First-principles data

compound	case	functional	remark	result
amorphous SiO2 with 4.1 OH/nm²	pentakis(dimethylamido)tantalum adsorbed on a full inhibitor layer of acetic acid (bound by AcOH + OH* → C2H3O2* + H2O; 3.4 per nm²), less one molecule per cell,, 1.45 nm² cell	transition-state theory on r²SCAN+rVV10	not checked against measurements; one patch of a glass that a learned potential made; the slab has a lower form; with estimated vibrations	Arrhenius E_des for intact molecular desorption at 250 °C 0.70 eV; log10 of the prefactor of molecular desorption in s⁻¹ at 250 °C 19.6; log10 of the molecular desorption rate constant in s⁻¹ at 150 °C 11.3; log10 of the molecular desorption rate constant in s⁻¹ at 250 °C 12.9
amorphous Si3N4 with 4.3 NH2 and 4.3 NH per nm²	(1,3-cyclohexadiene)(p-cymene)ruthenium adsorbed, 1.16 nm² cell	transition-state theory on optB88-vdW//r²SCAN+rVV10	not checked against measurements; one patch of a glass that a learned potential made; the slab has a lower form	Arrhenius E_des for intact molecular desorption at 250 °C 1.09 eV; log10 of the molecular desorption rate constant in s⁻¹ at 150 °C 5.3; log10 of the molecular desorption rate constant in s⁻¹ at 250 °C 7.8; log10 of the molecular desorption rate constant in s⁻¹ at 350 °C 9.5; log10 of the molecular desorption rate constant in s⁻¹ at 450 °C 10.7
clean (110) surface of tungsten	Mo(CO)6 adsorbed on a full inhibitor layer of octylphosphonic acid (bound by OctPO3H2 → PC8H18O3* + ½ H2; 5.4 per nm²), 1.48 nm² cell	transition-state theory on optB88-vdW//r²SCAN+rVV10	not checked against measurements; with estimated vibrations	Arrhenius E_des for intact molecular desorption at 250 °C 0.60 eV; log10 of the molecular desorption rate constant in s⁻¹ at 150 °C 9.3; log10 of the molecular desorption rate constant in s⁻¹ at 250 °C 10.7; log10 of the molecular desorption rate constant in s⁻¹ at 350 °C 11.6